1. gas-phase reaction MoO2Br2 + SiF(OSiH3)3 → MoO2BrF + SiBr(OSiH3)3, second reactant: a molecular model of a fluoride; surface modeled: silica: ωB97X-D3(BJ) length of the first reactant's molybdenum–bromine bond undergoing reaction 2.38 angstrom, Mayer bond order of the reacting Mo-Br bond in the first reactant 1.03, Hirshfeld charge q_Mo in reactant 1 0.83 e, Si–F interatomic distance for the bond undergoing reaction in the second reactant 1.58 angstrom, Mayer bond index for the Si-F bond that reacts in the second reactant 1.22, Hirshfeld charge of the reacting Si atom in the second reactant 0.63 e
2. the gas-phase ligand exchange TiF4 + SiH2Cl2 → TiHF3 + SiHCl2F: PW6B95-D3(BJ)//ωB97X-D3(BJ) (remark: not checked against measurements) reaction enthalpy ΔH<sub>r</sub> (298 K) 52.5 kJ/mol